First-principles data

A neutral H interstitial in SrNiH6 (space group R-3m) (32-atom cell, from the pure elements) was studied in MS0 (remark: doubtful: it includes the strain energy of another functional's geometry), where its formation enthalpy equals 1.42 eV. rhombohedral Mg4Cu2Zn(0001) (space group #166) (14.1 Å film) was studied in r²SCAN+D3(BJ)-ATM, where its WF equals 3.32 eV. orthorhombic MnCr3Ga2 (space group #38) was studied in TPSS (remark: doubtful: it includes the strain energy of another functional's geometry), where its formation energy equals -0.09 eV atom⁻¹. Within r2SCAN, tetragonal Mg2Zn3Se5(100) (space group #119) (8.1 Å film) is found to have an E_vac − E_CBM of 3.50 eV. Within PBEsol, K2Au2ZrTe4 (space group C222) is found to have a transverse sound velocity vt of the polycrystalline aggregate of 1.305 km s⁻¹ and a Debye temperature from elastic wave velocities of 137.9 K. Within EAM (force field), tetragonal AuAg5 (space group #123) is found to have a V/N of 17.0 Å³ per atom. A selenium atom occupying an oxygen lattice site (Se_O) (site 3 of 4) in triclinic Fe2Bi5O12 (space group #2) (1 in 24) was studied in PBEsol (remark: not the ground state; doubtful: it relaxed to a cell whose proportions differ from the given one's by over 8%), where its substitution energy equals 3.10 eV. Within r2SCAN, monoclinic HfTiN (space group #12) is found to have an electronic DOS in a window of about ±0.2 eV centered on the Fermi energy of 0.704 states/eV per atom. Neutral germanium on the silicon site (Ge_Si) in orthorhombic Ti2SiGe3 (space group #21) (36-atom cell) was studied in r²SCAN+rVV10, where its electronic DOS in a window of about ±0.4 eV centered on the Fermi energy equals 0.362 states/eV per atom. Within PBEsol, hexagonal Zr4GaSnC2 (space group #187) is found to have an electronic DOS in a window of about ±0.4 eV centered on the Fermi energy of 0.323 states/eV per atom. Hf substituting for Ca in CaCo5 (space group P6/mmm) (1 in 6) was studied in r2SCAN, where its lattice constant a equals 4.977 Å, its lattice parameter c equals 3.871 Å, its average distance from the impurity site to the 18 nearest atoms equals 2.995 Å and its per-atom volume change ΔV/V0 equals -1.605 %. Se substituting for Te (next to 2 Cd and 2 Mg) in Mg3CdTe4 (space group P-4m2) (1 in 16) was studied in AM05 (remark: doubtful: it includes the strain energy of another functional's geometry), where its substitution energy equals -0.47 eV. Within TASK, orthorhombic Ba2SeTe(001) (space group #59) (9.6 Å film) is found to have an E_vac − E_CBM of 1.31 eV. Within HSE06, monoclinic HgZn4S2Te3(010) (space group #8) (4.1 Å film) is found to have a theoretical band gap Eg of 3.11 eV. monoclinic Li3Lu3Se5S (space group #8) was studied in r²SCAN+rVV10 (remark: doubtful), where its electron band mass equals 0.41 m_e. Within HSE06, a neutral hafnium interstitial (Hf_i) in cubic Hf3TiO8 (space group #215) (24-atom cell) is found to have a greatest distance moved by any host atom of 0.147 Å. A phosphorus atom occupying a sulfur lattice site (P_S) (next to 3 Hf) in trigonal HfSn2S2Se4 (space group #156) (1 in 8) was studied in CAM-B3LYP, where its theoretical energy gap between occupied and unoccupied states equals 0.000 eV. Within AM05, cubic Pd2P(111) (space group #225) (16.3 Å film) is found to have an electronic DOS in a window of about ±0.2 eV centered on the Fermi energy of 0.608 states/eV per atom. Within LDA+SOC, an aluminum atom occupying a silicon lattice site (Al_Si) in tetragonal Pt5PbSi (space group #123) (1 in 4) is found to have an electronic DOS in a window of about ±0.4 eV centered on the Fermi energy of 0.324 states/eV per atom. Within r2SCAN, a neutral antimony vacancy defect (Vac_Sb) in hexagonal Zr5Sb3P (space group #193) (36-atom cell) is found to have an average outward breathing displacement of the defect's nearest neighbours of -0.030 Å and a greatest distance moved by any host atom of 0.160 Å. Within r2SCAN, a zirconium atom occupying a barium lattice site (Zr_Ba) in orthorhombic BaAg2In2 (space group #67) (1 in 6) (remark: doubtful: the cell's symmetry or starting geometry may have kept it from a lower structure) is found to have an average distance from the impurity site to the 16 nearest atoms of 3.663 Å. Within PET-OMAD-S (machine-learned potential), triclinic NaSO4(001) (space group #2) (11.5 Å film) is found to have a surface energy γ of 0.21 J m⁻². orthorhombic Zr2CuSi4(001) (space group #63) (9.2 Å film) was studied in LDA, where its electronic DOS in a window of about ±0.2 eV centered on the Fermi energy equals 0.474 states/eV per atom. NaH3O2 (space group Pbca) was studied in rVV10 (remark: doubtful: it relaxed to a cell whose proportions differ from the given one's by over 8%), where its electron band mass equals 0.47 m_e. Measurements on SnO2 (P42/mnm) find an ionisation energy of 8.6 eV. tetragonal rutile SnO2(101) (8.0 Å film) was studied in HSE12, where its ionization potential (IP) equals 8.59 eV. Within r2SCAN, a tantalum atom occupying a titanium lattice site (Ta_Ti) in cubic TiV2 (space group #227) (1 in 8) is found to have a lattice constant a of 7.091 Å, an average distance from the impurity site to the 16 nearest atoms of 2.972 Å and a per-atom volume change ΔV/V0 of -0.039 %. A neutral zirconium vacancy defect (Vac_Zr) (site 1 of 3) in trigonal HfZr3Sb2P2 (space group #156) (32-atom cell, from the pure elements) was studied in MACE-MPA-0 (machine-learned potential), where its formation enthalpy equals 3.09 eV. Within TM, orthorhombic MgYRh(010) (space group #62) (8.1 Å film) (remark: doubtful: it includes the strain energy of another functional's geometry) is found to have a surface energy γ of 1.46 J m⁻². A rhenium atom occupying a magnesium lattice site (Re_Mg) in chalcopyrite MgSiP2 (6.25% Re) was studied in r²SCAN+D3(BJ)-ATM, where its net μ_spin per cell equals 1 μB and its largest atomic spin magnetic moment equals 0.370 μB. Within r2SCAN, rhombohedral Ca4Se3(10-11) (space group #166) (10.6 Å film) (remark: doubtful: the cells may differ in a second way, such as a distortion that only some of them made, so their differences needn't come from the stated change) is found to have a WF of 3.80 eV. Within HSE06, a hafnium atom occupying a lanthanum lattice site (Hf_La) in monoclinic LaRh2PtB (space group #10) (1 in 6) is found to have an electronic DOS in a window of about ±0.4 eV centered on the Fermi energy of 0.230 states/eV per atom. Within HSE06, a neutral zinc vacancy defect (Vac_Zn) in tetragonal CaZn4Si3 (space group #123) (32-atom cell, from the pure elements) (remark: doubtful: it includes the strain energy of another functional's geometry) is found to have a formation enthalpy of 0.47 eV.